[r2SCAN] hexagonal ZrAl intermetallic (P6_3/mmc): mean E_vac for a set of vacancies = 1.91 eV
[HSE06] double perovskite Ba2ScTaO6 (Fm-3m): magnetic moment per atom = 0.00 μ_B/atom